Computed values

With TM, we obtain for Sb at the Ta position (Sb_Ta) (site 1 of 3) in hexagonal tantalum sulfide (Ta2S3) [P6_322] (1 in 24) (remark: doubtful: it includes the strain energy of another functional's geometry) an energy of substitution of 3.95 eV.

Calculations on Pb at the Ti position (Pb_Ti) in monoclinic strontium titanium fluoride (SrTiF5) [C2/c] (1 in 4) with SevenNet-l3i5 (machine-learned potential) yield an energy of substitution of 2.45 eV.

Calculations on Pb at the Ge position (Pb_Ge) in A15 Nb3Ge [Pm-3n] (1 in 8) with PET-OMat-S (machine-learned potential) yield an energy of substitution of 1.69 eV.

With BEEF-vdW, we obtain for Ca substituting for Ir in IrO2 [P42/mnm] (1 in 8) an energy of substitution of -3.62 eV.

Calculations on Nb at the Ti position (Nb_Ti) in orthorhombic strontium titanium ruthenium oxide (Sr3Ti2RuO9) [Cmmm] (1 in 4) with r²SCAN yield an energy of substitution of 0.65 eV.

With HSE06, we obtain for P at the S position (P_S) in tetragonal BiGaO2S [P4mm] (1 in 6) (remark: doubtful: it includes the strain energy of another functional's geometry) an energy of substitution of 2.61 eV.

With LDA, we obtain for Te at the Se position (Te_Se) (site 2 of 5) in trigonal Zr2Sn2S3Se5 [P3m1] (1 in 20) (remark: doubtful: it includes the strain energy of another functional's geometry) an energy of substitution of 0.86 eV.

Calculations on Br at the Se position (Br_Se) in tetragonal Cu2SiSe4 [I-42m] (1 in 20) with HSE06 (remark: doubtful: it includes the strain energy of another functional's geometry) yield an energy of substitution of -0.82 eV.

Calculations on Ti at the Hf position (Ti_Hf) in hexagonal intermetallic Hf2Zr7 [P-62m] (1 in 6) with PBEsol yield an energy of substitution of 0.06 eV.

Calculations on Sn at the S position (Sn_S) (4-fold site) in trigonal silver aluminum sulfide (AgAlS2) [P3m1] (1 in 18) with optPBE-vdW (remark: doubtful) yield an energy of substitution of 4.00 eV.

Calculations on Ta at the Np position (Ta_Np) in cubic neptunium hydride (NpH2) [Fm-3m] (1 in 16) with LDA (remark: not the ground state) yield an energy of substitution of -1.07 eV.

Calculations on Li at the Ag position (Li_Ag) in tetragonal intermetallic NbPd9Ag2 [P4/mmm] (1 in 4) with SOGGA yield an energy of substitution of -0.68 eV.

Calculations on Bi at the Nb position (Bi_Nb) in orthorhombic Ca5NbN4F2 [Amm2] (1 in 4) with r²SCAN+D3(BJ)-ATM yield an energy of substitution of 5.22 eV.

With r²SCAN, we obtain for Sb at the Te position (Sb_Te) in orthorhombic Pb4S2SeTe [Pmm2] (1 in 4) (remark: doubtful) an energy of substitution of 1.23 eV.

Calculations on Al at the Zn position (Al_Zn) (site 1 of 2) in tetragonal cadmium mercury zinc sulfide (Cd2Hg3Zn3S8) [P-4] (1 in 6) with LDA (remark: doubtful: it includes the strain energy of another functional's geometry) yield an energy of substitution of -0.23 eV.

With r²SCAN, we obtain for Hg at the Al position (Hg_Al) (site 1 of 4) in rhombohedral intermetallic CuAl3 [R-3m] (1 in 24) an energy of substitution of 0.86 eV.

With SG4, we obtain for Cu at the Ag position (Cu_Ag) in tetragonal intermetallic Nb2MoRu4Ag [P4/mmm] (1 in 4) (remark: doubtful: it includes the strain energy of another functional's geometry) an energy of substitution of -0.70 eV.

With HSE06, we obtain for Bi at the Pb position (Bi_Pb) in rhombohedral cesium lead bromide (CsPbBr3) [R-3c] (1 in 6) (remark: doubtful: it includes the strain energy of another functional's geometry) an energy of substitution of 2.24 eV.

Calculations on Sb at the Se position (Sb_Se) in monoclinic CrSeI [P2_1/m] (1 in 8) with LAK (remark: doubtful: it includes the strain energy of another functional's geometry) yield an energy of substitution of 2.29 eV.

With HSE06+D3(BJ), we obtain for P at the Se position (P_Se) (site 2 of 4) in monoclinic TaMo4S6Se4 [Cm] (1 in 8) an energy of substitution of 1.41 eV.

Calculations on P at the S position (P_S) (site 1 of 2) in monoclinic Cu2CdGeS3Te [Cm] (1 in 12) with WC (remark: doubtful: it includes the strain energy of another functional's geometry) yield an energy of substitution of 1.07 eV.

Calculations on Pb substituting for Ni in ZrNi2Si2 [I4/mmm] (1 in 10) with SOGGA yield an energy of substitution of 4.55 eV.

Calculations on Rb at the Ba position (Rb_Ba) in hexagonal intermetallic BaPt3Cu2 [P6/mmm] (1 in 6) with HSE06 (remark: doubtful) yield an energy of substitution of 2.88 eV.

Calculations on In substituting for Ge in BeCdGeO4 [I-4] (1 in 5) with optPBE-vdW (remark: doubtful: it includes the strain energy of another functional's geometry) yield an energy of substitution of 3.47 eV.